DFT results

Compound & Space group & Method & Density of states N(E) averaged over approximately EF ± 0.4 eV [states/eV per atom] & Enthalpy of mixing ΔH_mix from the C2/m end members Mo2P3 and Mo2As3 [meV atom⁻¹] \\
\hline
ordered Mo2As2.5P0.5 & Cm, No. 8 & DFT-HSE06 & 0.261 & -3.881 \\